First-principles data

Zr3NbN4 (I4/mmm) was studied in PBE, where its cell volume per atom equals 11.8 Å^3/atom.
Within MACE-MPA-0 (machine-learned potential), a 2D sheet of TiSnS4 (-1.5% equibiaxial in-plane strain) is found to have a softest optical mode frequency at q = 0 (negative if unstable) of -105.4 cm⁻¹.
Ni5Zn4Sn (P4/mmm) was studied in PBEsol, where its D(E) averaged from about 0.2 eV below to about 0.2 eV above EF equals 0.534 states/eV per atom.
Within LDA, ZrPtS4 (P2/m) (-2% uniaxial strain along [010]) is found to have a theoretical direct band gap of 0.676 eV.
Pb3Nb2SnO9 (Cm) was studied in r2SCAN, where its electron effective mass m* equals 0.96 mₑ.
Within PBE, Rb3Cl2Br (P-6m2) (+2.4% axial strain along [0001] at fixed cross-section) is found to have an average nearest-neighbor distance of 3.419 Å, a shortest Br–neighbor distance in the first coordination shell of 3.498 Å and a d_max from Br to its first coordination shell of 3.498 Å.
full-Heusler Co2MnGa (under uniaxial strain of +1.5% in the [110] direction) was studied in MACE-MPA-0 (machine-learned potential), where its ΔE vs. the undeformed cell equals 2.024 meV per atom and its tension-positive uniaxial stress equals 3.669 GPa.
Within r2SCAN, Cu2InGaO4 (Imm2) is found to have an a of 3.134 Å, a b of 23.02 Å, a cell length c of 5.473 Å, a D_calc of 6.317 g/cm³ and an average nearest-neighbor distance of 1.901 Å.
CrMnB8 (C2/m) was studied in PET-OMat-S (machine-learned potential) (remark: without LO-TO splitting), where its highest Γ-point phonon frequency equals 925 cm⁻¹.
BiInS3 (R3c) was studied in PBEsol, where its electron effective mass m* equals 1.83 mₑ.
Mg6Se5Te (P3m1) was studied in PBE, where its Debye characteristic temperature from elastic data equals 234.4 K.
Within rigid-ion Morse (force field), Ca2MgZn3O6 (R3) (-2% biaxial strain parallel to (0001)) is found to have a cell volume per atom of 13.4 Å^3/atom.
Within LDA, BaPbZr2O6 (Pmm2) (-3.6% axial strain along [100] at fixed cross-section) is found to have an electron effective mass m* of 0.65 mₑ.
L12 Pd3Sn (Pm-3m) was studied in PBE, where its formation enthalpy equals -0.50 eV/atom.
Within LDA, a sheet of SnS2 (+2% biaxial strain in its plane) is found to have a theoretical direct band gap of 1.692 eV.
Within r2SCAN, HfO2 (C2/m) (remark: doubtful: it includes the strain energy of another functional's geometry) is found to have a formation enthalpy of -3.84 eV/atom. In experiments on HfO2 (phase not stated), the formation enthalpy is -271.5 kcal/mol (298 K).